We ran r2SCAN on CsBeAs (space group P6₃/mmc) and found that its atomic volume is 26 Å3/atom. When CuZnBeBS₄ (space group I4̄) (nonmagnetic calculation) is calculated with PBE, the formation energy per atom is -0.6 eV atom⁻¹. We ran r2SCAN on BaIr₂GeAs (space group I4mm) and found that its net spin moment is 0.0 μB per atom. We ran r2SCAN on BaB₂O₄ (space group P1̄) and found that its net spin moment is 0.0 μB per atom. When Na₃CuFe₄O₈ (space group P1) is calculated with r2SCAN, the net spin moment is 0.0 μB per atom. We ran r2SCAN+rVV10 on Hf(SeO₃)₂ (space group P3̄) and found that its net spin moment is 0.0 μB per atom. We ran rev-vdW-DF2 on ZnGeAs₂ (space group Pm) and found that its ρ_calc is 5.20 g/cm³, its energy relative to competing phases is 24 meV per atom and its DOS at the Fermi level is 0.03 per eV per atom. When ZnGeAs2 (chalcopyrite, I-42d) is measured, the density is 5.32 g/cm³. We ran r2SCAN on Lu₂NpSc₂Pt₅ (space group Cmcm) and found that its ρ_calc is 13.52 g/cm³, its energy relative to competing phases is 22 meV per atom, its E_coh is 6.22 eV atom⁻¹ and its DOS at the Fermi level is 0.62 per eV per atom.